First-principles data

Compound	Space group	Case	Theory	Remark	Substitution energy E_sub [eV]
baddeleyite-type TaNO	-	Pt_Ta, 1 in 8	r²SCAN+rVV10	-	9.02
antiperovskite Ca₃SnO	Pm3̄m, #221	Se_O, 1 in 7	PBEsol	-	3.88
Sr3Zn2Sn4	C2/m	Sb substituting for Sn (3-fold site), 1 in 12	PET-OMat-S (machine-learned potential)	-	-0.12
orthorhombic TaPt₂Ni	Pmmn, #59	Nb_Ta, 1 in 8	PET-OMat-S (machine-learned potential)	-	0.28
cubic TiAuAl	F4̄3m, #216	Hg_Al, 1 in 8	r²SCAN+rVV10	-	1.63
orthorhombic VAl₄O₇	Cmcm, #63	Nb_V, 1 in 4	r²SCAN	-	1.99
delafossite YCuO₂	R3̄m, #166	Au_Cu, 1 in 7	r²SCAN	-	0.61
tetragonal FeIn₂Se₄	I4̄2m, #121	Li_Fe, 1 in 5	PET-OMat-S (machine-learned potential)	-	-1.91
2H-NbS2	P63/mmc	F substituting for S, 1 in 16	rVV10	-	-2.17
gamma′-Pt₃Al	-	Mn_Pt, 1 in 24	SevenNet-0 (machine-learned potential)	-	-0.01
D019 Ti₃In	P6₃/mmc, #194	Sn_In, 1 in 6	r²SCAN	-	-0.64
hexagonal ScInS₂	P6₃/mmc, #194	Sb_S, 1 in 16	PBEsol	-	2.67
orthorhombic BaGa₄O₇	Pmn2₁, #31	Zn_Ga (site 2 of 2), 1 in 16	r²SCAN+rVV10	doubtful: it includes the strain energy of another functional's geometry	3.36
triclinic CuZn₃InS₅	P1, #1	Si_In (site 1 of 2), 1 in 4	r²SCAN+D3(BJ)-ATM	-	2.03
trigonal Zr₃SSe₃Te₂	P3m1, #156	As_Te (site 1 of 2), 1 in 8	HSE06+D3(BJ)	-	1.25
tetragonal SrRu₂Ge₂	I4/mmm, #139	Al_Ge, 1 in 10	PBEsol	-	0.69